Calculated properties

formula  theory  remark  terrace migration energy for hopping, upper terrace [eV]  hopping activation energy along the base of the step [eV]  step-descent barrier by hopping, from the upper step edge [eV]  Ehrlich-Schwoebel (ES) barrier, hopping mechanism, as descent saddle minus terrace saddle [eV]
Al monomer at an A step (square microfacet) on Au(111)  RPBE  the same calculation in r2SCAN+rVV10 missed its lab check on barriers; a lower site may have been missed; the adatom is metastable, as it's lower once it enters or rearranges the surface  0.055  0.687  0.115  0.060